Calculated properties

4H-SiC (P63mc), Cl on C's site next to interstitial F, 4H polytype, charge -1, spin 1/2, on the hexagonal site of C, about C1 symmetry, nucleus: C with 4 Si at 1.87 to 1.89 Å, 4.39 Å from the atom with the most spin | r²SCAN on HSE06 geometries (remark: in a test radical the isotropic part was over 25% off the all-electron value) | A_iso(¹³C): 20.4 MHz | ¹³C anisotropic hyperfine parameter b (A∥ = a + 2b): 1.56 MHz
diamond (C), complex of O on a lattice site and B on a lattice site (O_C–B_C), charge 0, spin 1/2, about Cs symmetry, nucleus: C with 3 C at 1.48 Å, with the most spin | r²SCAN on HSE06 geometries (remark: in a test radical the isotropic part was over 25% off the all-electron value) | A_iso(¹³C): 205 MHz | ¹³C anisotropic hyperfine parameter b (A∥ = a + 2b): 81.7 MHz